Calculated properties

* SnNi2Tb [Fm-3m]: PBEsol, quasi-harmonic to first order direction-averaged linear CTE at 300 K from PBEsol 17.5 ×10⁻⁶ K⁻¹, DFT-PBEsol average linear TEC in the range 300–1000 K 18.0 ×10⁻⁶ K⁻¹, mode-averaged Grüneisen parameter at 300 K calculated with the PBEsol functional 2.61, α_V B_T (300 K, PBEsol) 6.52 MPa/K
* BeMoB [I41md]: PBEsol, quasi-harmonic to first order direction-averaged linear CTE at 300 K from PBEsol 6.5 ×10⁻⁶ K⁻¹, DFT-PBEsol average linear TEC in the range 300–1000 K 8.3 ×10⁻⁶ K⁻¹, mode-averaged Grüneisen parameter at 300 K calculated with the PBEsol functional 1.66
* ZnAuLi6 [Fm-3m]: PBEsol, quasi-harmonic to first order direction-averaged linear CTE at 300 K from PBEsol 38.3 ×10⁻⁶ K⁻¹, mode-averaged Grüneisen parameter at 300 K calculated with the PBEsol functional 1.37, α_V B_T (300 K, PBEsol) 3.20 MPa/K
* GaLuLa6 [Fm-3m]: PBEsol, quasi-harmonic to first order direction-averaged linear CTE at 300 K from PBEsol 15.4 ×10⁻⁶ K⁻¹, DFT-PBEsol average linear TEC in the range 300–1000 K 16.1 ×10⁻⁶ K⁻¹, mode-averaged Grüneisen parameter at 300 K calculated with the PBEsol functional 1.21, α_V B_T (300 K, PBEsol) 1.69 MPa/K
* Al7Ga [P4/mmm]: PBEsol, quasi-harmonic to first order direction-averaged linear CTE at 300 K from PBEsol 22.6 ×10⁻⁶ K⁻¹, mode-averaged Grüneisen parameter at 300 K calculated with the PBEsol functional 2.17
* Pt2PdTa [I4/mmm]: PBEsol, quasi-harmonic to first order direction-averaged linear CTE at 300 K from PBEsol 7.8 ×10⁻⁶ K⁻¹, DFT-PBEsol average linear TEC in the range 300–1000 K 8.0 ×10⁻⁶ K⁻¹, mode-averaged Grüneisen parameter at 300 K calculated with the PBEsol functional 2.43, α_V B_T (300 K, PBEsol) 6.43 MPa/K
* AlGe3Si6 [I-4m2]: PBEsol, quasi-harmonic to first order direction-averaged linear CTE at 300 K from PBEsol 2.5 ×10⁻⁶ K⁻¹, DFT-PBEsol average linear TEC in the range 300–1000 K 3.4 ×10⁻⁶ K⁻¹, mode-averaged Grüneisen parameter at 300 K calculated with the PBEsol functional 0.35
* FeLaPO [P4/nmm]: PBEsol, quasi-harmonic to first order direction-averaged linear CTE at 300 K from PBEsol 7.3 ×10⁻⁶ K⁻¹, DFT-PBEsol average linear TEC in the range 300–1000 K 8.2 ×10⁻⁶ K⁻¹, mode-averaged Grüneisen parameter at 300 K calculated with the PBEsol functional 1.06
* SrBa3 [P63/mmc]: PBEsol, quasi-harmonic to first order direction-averaged linear CTE at 300 K from PBEsol 20.3 ×10⁻⁶ K⁻¹, mode-averaged Grüneisen parameter at 300 K calculated with the PBEsol functional 0.74, α_V B_T (300 K, PBEsol) 0.56 MPa/K
* Th5La3 [Im-3m]: PBEsol, quasi-harmonic to first order direction-averaged linear CTE at 300 K from PBEsol 12.2 ×10⁻⁶ K⁻¹, DFT-PBEsol average linear TEC in the range 300–1000 K 13.2 ×10⁻⁶ K⁻¹, mode-averaged Grüneisen parameter at 300 K calculated with the PBEsol functional 1.17, α_V B_T (300 K, PBEsol) 1.60 MPa/K
* ZrSc [Fd-3m]: PBEsol, quasi-harmonic to first order direction-averaged linear CTE at 300 K from PBEsol 9.4 ×10⁻⁶ K⁻¹, DFT-PBEsol average linear TEC in the range 300–1000 K 10.3 ×10⁻⁶ K⁻¹, mode-averaged Grüneisen parameter at 300 K calculated with the PBEsol functional 1.13
* double perovskite barium zinc tungstate: PBEsol, quasi-harmonic to first order direction-averaged linear CTE at 300 K from PBEsol 11.7 ×10⁻⁶ K⁻¹, DFT-PBEsol average linear TEC in the range 300–1000 K 12.9 ×10⁻⁶ K⁻¹, mode-averaged Grüneisen parameter at 300 K calculated with the PBEsol functional 1.90